{"compound": "InVTe4", "space_group": "P2_1/m", "system": "nonmagnetic calculation", "method": "LDA", "remark": "doubtful: it includes the strain energy of another functional's geometry", "energy relative to the ferromagnetically initialized configuration [meV per V atom]": 3.10}
{"compound": "NbWV2O8", "space_group": "Cmm2", "system": "no spin", "method": "r²SCAN", "remark": "doubtful: it includes the strain energy of another functional's geometry", "energy relative to the ferromagnetically initialized configuration [meV per V atom]": 332.1}
{"compound": "VNbO4", "space_group": "P-42_1m", "system": "opposite spins on successive (100) layers", "method": "rSCAN", "remark": "doubtful: it includes the strain energy of another functional's geometry", "energy relative to the ferromagnetically initialized configuration [meV per V atom]": 233.5}
{"compound": "WVO4", "space_group": "Cmmm", "system": "nonmagnetic calculation", "method": "PBE", "remark": "doubtful", "energy relative to the ferromagnetically initialized configuration [meV per V atom]": 134.7}